Simulation summary

a-InZnO (In:Zn = 1:2), Zn atom (bonded to 4 O; 3.43 Å from the defect) at interstitial H (charge +1; as a hydroxyl; nearest metals Zn at 2.2 Å, In at 2.5 Å, In at 2.7 Å, Zn at 2.8 Å and Zn at 2.9 Å) by DFT (r2SCAN) (remark: not checked against measurements; a learned potential made the glass; without the cell's charged background, about 0.2 eV higher per unit of positive charge; with the core hole its sign may differ) → initial-state chemical shift of the Zn 1s binding energy from its mean in the defect-free film 0.02 eV, initial-state Zn 1s core-level shift (CLS) from the same atom's binding energy in the pristine structure -0.02 eV
amorphous InGaZnO4 (cooled at 270 K/ps), Zn atom (bonded to 3 O; 3.97 Å from the defect) at an O vacancy with one H 4.0 Å away (charge +1; as H on metal; the missing O was bonded to 1 In and 2 Zn; the metals nearest to the vacant site are Zn at 1.8 Å, In at 2.2 Å, Zn at 2.3 Å, In at 2.8 Å and Ga at 3.1 Å) by DFT (r2SCAN) (remark: not checked against measurements; a learned potential made the glass; includes a lasting rearrangement of the glass; without the cell's charged background, about 0.2 eV higher per unit of positive charge; with the core hole its sign may differ) → initial-state chemical shift of the Zn 1s binding energy from its mean in the defect-free film 0.63 eV, initial-state Zn 1s core-level shift (CLS) from the same atom's binding energy in the pristine structure -0.18 eV
amorphous Ga-Zn oxide (Ga:Zn = 1:2), Zn atom (bonded to 4 O; 3.70 Å from the defect) at an O vacancy with one H 2.1 Å away (charge +1; as H on metal; the missing O was bonded to 3 Ga; the metals nearest to the vacant site are Ga at 1.9 Å, Ga at 2.2 Å, Ga at 2.4 Å, Zn at 2.6 Å and Zn at 2.7 Å) by DFT (r2SCAN) (remark: not checked against measurements; a learned potential made the glass; without the cell's charged background, about 0.2 eV higher per unit of positive charge; with the core hole its sign may differ) → initial-state chemical shift of the Zn 1s binding energy from its mean in the defect-free film -0.19 eV, initial-state Zn 1s core-level shift (CLS) from the same atom's binding energy in the pristine structure 0.15 eV
a-GaZnO (Ga:Zn = 1:1), Zn atom (bonded to 3 O; 2.98 Å from the defect) at an O vacancy (charge +2; the missing O was bonded to 2 Ga and 1 Zn; nearest metals Ga at 3.0 Å, Zn at 3.0 Å, Ga at 3.0 Å, Ga at 3.0 Å and Ga at 3.7 Å) by DFT (r2SCAN) (remark: not checked against measurements; a learned potential made the glass; includes a lasting rearrangement of the glass; without the cell's charged background, about 0.2 eV higher per unit of positive charge; with the core hole its sign may differ) → initial-state chemical shift of the Zn 1s binding energy from its mean in the defect-free film 1.03 eV, initial-state Zn 1s core-level shift (CLS) from the same atom's binding energy in the pristine structure 0.27 eV